Calculated properties

CuGaSi2O6 in R3
functional: B3PW91
calculated lowest direct band-gap energy E_dir: 2.882 eV

Cd3Hg3S2Se4 in No. 156
functional: M11
calculated lowest direct band-gap energy E_dir: 4.812 eV

C38H52N2O2 in No. 2
functional: HISS
calculated lowest direct band-gap energy E_dir: 3.138 eV

Ba3SrMg2Si4O14 in No. 8
functional: B1WC
calculated lowest direct band-gap energy E_dir: 6.204 eV

AgZnGaS3 in No. 8, (001) biaxial strain, ε∥ = +2%, ε⊥ = 0
functional: r2SCANh
calculated lowest direct band-gap energy E_dir: 1.757 eV

Ga2Se2S in R3m
functional: r2SCAN+rVV10
remark: doubtful: the cells may differ in a second way, such as a distortion that only some of them made, so their differences needn't come from the stated change
calculated lowest direct band-gap energy E_dir: 1.575 eV

Cs2KYBr6 in No. 225, (001) biaxial strain, ε∥ = +3.6%, ε⊥ = 0
functional: evGW0@PBEsol
calculated lowest direct band-gap energy E_dir: 6.710 eV

In2Al5P3As4 in No. 160, at p = 3 GPa
functional: EV93
calculated lowest direct band-gap energy E_dir: 1.710 eV